Computed values

tetragonal P1 S4 Sm1 (No. 142) / r²SCAN / hole mass (in the ab plane) 2.5 m_e / hole mass (along c) 1.3 m_e
HfAuGa (P-6m2) / r²SCAN / mean interband ε2 from 800 to 2500 nm 16
orthorhombic Ge10 Li8 Sm7 (No. 65) / r²SCAN / interband ε2 (3 eV) 14 / interband ε2 (5 eV) 9.0
FeH2P2O7 (C2/c) / r2SCAN+U shifted to the HSE06 gap / refractive index at 589 nm (at 41° from a) 1.61 / refractive index at 589 nm (at 29° from c) 1.62 / refractive index at 589 nm (along b) 1.70